First-principles data

r2SCAN+rVV10 run on a free-standing (010) film of 6 cation layers cut from polar orthorhombic (Pca21) HfO2, polar axis c, 1×2 cell, bare (remark: not checked against measurements) finished: spacing between cation layers 1 and 2 (counted from the surface, mean of both faces) = 2.250 Å, spacing between cation layers 2 and 3 (counted from the surface, mean of both faces) = 2.693 Å, spacing between cation layers 3 and 4 (counted from the surface, mean of both faces) = 2.314 Å
r2SCAN+rVV10//rev-vdW-DF2 run on CCHCCHCHCC adsorbed on O-precovered Ru(0001) with 7.9 O atoms per nm², in-plane cell area 1.02 nm² (remark: the same calculation in rev-vdW-DF2 missed its lab check on clean surfaces) finished: formation energy (against CH4(g) and H2(g)) = 10.35 eV, change in adsorption energy from the clean surface (positive if weaker) = 2.49 eV
r2SCAN with semicore states run on amorphous 2:2:1 indium-gallium-zinc oxide, O atom (bonded to 3 In and 1 Ga at 1.90 to 2.29 Å), non-defective cell, melt-quench realization 3 (remark: such values missed their lab check; a learned potential made the glass) finished: quadrupole coupling C_Q of ¹⁷O = -1.45 MHz
HSE06 run on α-quartz SiO2 (P3221), Fe on Si's site, charge -2, spin 2, about C2 symmetry, nucleus: Si with 4 O at 1.55 to 1.65 Å, 3.14 Å from the atom with the most spin, mean of 2 alike (remark: the isotropic part lacks core polarization) finished: principal ²⁹Si hyperfine value (smallest in size) = -2.48 MHz, principal ²⁹Si hyperfine value (middle in size) = -2.88 MHz, principal ²⁹Si hyperfine value (largest in size) = -4.03 MHz
ωB97M-V/SMD//B3LYP-D4 run on hydrolytic cleavage of the silicon–germanium bond of the SiGe model compound Si(GeH3)(OH)2-GeH3 facilitated by aqueous NH3, associative pathway, 3 additional explicit waters, etchant concentration 1 mol/L (remark: this method missed its lab check; the change with temperature is unreliable; ωB97M-V's barriers for Ge and SiGe are far above those from measured etch rates) finished: Gibbs energy barrier at 80 °C (largest rise from the reactants or any minimum reached first) = 67.9 kJ/mol, log10 of the Eyring rate per bond in s⁻¹ (80 °C, 1 mol/L of etchant) = 2.8
scalar-relativistic r2SCAN run on free pair of neutral chromium and indium atoms, lowest-lying state found, unrestricted orbitals finished: expectation value of S² (0.25 Å apart) = 1.44, expectation value of S² (0.3 Å apart) = 3.76, expectation value of S² (0.35 Å apart) = 0.76, expectation value of S² (0.4 Å apart) = 0.76, expectation value of S² (0.45 Å apart) = 0.76, expectation value of S² (0.5 Å apart) = 3.76
PBEsol run on L12 LiAu3, geometry optimized at the r²SCAN level finished: mean Fermi velocity = 10.0 ×10⁵ m/s
binary-encounter-Bethe (BEB) theory on Hartree-Fock orbitals with an ωB97M-V threshold run on gaseous InMe2(hfac), name: (hexafluoroacetylacetonato)dimethylindium (remark: not checked against measurements) finished: total electron-impact ionization cross section at 10 eV = 0.0694 Å², total electron-impact ionization cross section at 12 eV = 0.459 Å², total electron-impact ionization cross section at 15 eV = 1.48 Å², total electron-impact ionization cross section at 20 eV = 4.76 Å², total electron-impact ionization cross section at 30 eV = 11.9 Å², total electron-impact ionization cross section at 50 eV = 19.9 Å²
LDA on r2SCAN+rVV10 geometries run on (001)-oriented polar orthorhombic HfO2 film (space group Pca2_1) between two short-circuited RhAl(110) electrodes, single-domain film of 8 cation layers, sharp interfaces, RhAl (CsCl structure) strained to the film lattice, P relative to cubic fluorite (remark: the same calculation in HSE06 missed its lab check) finished: electron barrier (interface that the polarization points away from) = 1.68 eV, electron barrier (interface that the polarization points toward) = 2.01 eV, hole barrier (interface that the polarization points away from) = 2.66 eV, hole barrier (interface that the polarization points toward) = 2.32 eV
r2SCAN molecular dynamics run on clean (111) surface of copper, one impact of a neutral 25 eV H atom, θ = 0° from the surface normal, impact parameters b_1 = 0.71 Å and b_2 = 1.90 Å (both top-layer Cu), T_slab = 0 K, depth = 0 at the topmost host atom, negative above (remark: the total energy wasn't well conserved; one trajectory, not a mean; leaves out the loss to the electrons, which may be larger) finished: gain in potential energy (at 5.7 fs) = -0.90 eV, gain in potential energy (at 6.6 fs) = -0.48 eV, gain in potential energy (at 12 fs) = -0.85 eV, gain in potential energy (at 16.8 fs) = 5.61 eV, gain in potential energy (at 21.7 fs) = 4.63 eV, gain in potential energy (at 23.5 fs) = 10.07 eV
RPBE on rescaled r2SCAN geometries run on Si2 W1 (#139), unsupported nanowire of diameter 1.26 nm with its axis along [100], made, wire stoichiometry W10Si20, 30 atoms in the 1D unit cell (remark: this method missed its lab check on elements' work functions) finished: work function = 4.52 eV
transition-state theory on HSE06-D3(BJ)//r2SCAN+rVV10 run on hydroxylated wurtzite ZnO(0001), OH_br density = 5.6 nm⁻² (br = bridging), reaction O-H* + O-GaMe2* → (O)2GaMe* + CH4 (later ligand exchange; following O-H* + GaMe3 → O-GaMe2* + CH4; the grafted Ga is bonded to one O and one OH of the surface), A = 1.08 nm² per surface cell (remark: r2SCAN+rVV10 missed its lab check on barriers; may be largely strain; the polar slab has an unscreened field) finished: log10 of the rate constant of crossing the barrier in s⁻¹ (from an intermediate, 100 °C) = -2.2, log10 of the rate constant of crossing the barrier in s⁻¹ (from an intermediate, 200 °C) = 0.9, log10 of the rate constant of crossing the barrier in s⁻¹ (from an intermediate, 300 °C) = 2.8, log10 of the rate constant of crossing the barrier in s⁻¹ (from an intermediate, 400 °C) = 4.2
ωB97M-V//ωB97X-D3(BJ) run on gaseous MnCp2, name: bis(cyclopentadienyl)manganese (remark: not checked against measurements; the double hybrid and the other functionals disagree; a ground state's spin is unsure) finished: adiabatic electron affinity = 0.33 eV
r2SCAN-D4//PBE0-D3(BJ) run on gas-phase reaction Si2Cl6 → SiCl4 + SiCl2 (remark: not checked against measurements) finished: reaction enthalpy at 298 K = 156.2 kJ/mol
ωB97M-V//ωB97X-D3(BJ) run on gas-phase dissociation HfMeF3 → HfF3 + CH3 (remark: not checked against measurements) finished: bond dissociation energy at 0 K = 3.50 eV
optB88-vdW//rev-vdW-DF2 run on Mo(321) with adsorbed cyclo-C(CC)CCCHCHCH (remark: the same calculation in rev-vdW-DF2 missed its lab check) finished: formation energy (against CH4(g) and H2(g)) = 6.94 eV